Simulation summary

RuSbTe (P21), (001) surface, ending in Te over Sb, from the bulk band edges / r²SCAN / E_vac − E_CBM 3.8 eV
Sr4SnO6(10-11) (No. 167), Sr-terminated, with O beneath, from the bulk band edges / r²SCAN / E_vac − E_CBM 1.0 eV